Crystal	Symmetry	Case	Theory	Computed band gap [eV]
In₂B₂PAs₃	Cm	biaxially strained by +0.75% in the (010) plane	LDA	0.00
MgCd₂SSe₂	Imm2	-	PBEsol	1.15
TaMnCoAl intermetallic	F4̄3m	biaxially strained by +0.8% in the (110) plane	HSE06	1.42
CdPb4Se3Te2	Cm	on the lattice of CdHg4Se3Te2	HISS	0.98